Simulation summary

- monoclinic S5Se5Sn3Ti2 [Cm, No. 8], (001)-plane biaxial strain: +4.5%: PET-OMat-S+D3(BJ) (machine-learned potential) volume 23.1 Å³/atom
- stannite Cu2ZnSiTe4 [I-42m], -1.5% uniaxial strain along [110]: r2SCAN volume 26.4 Å³/atom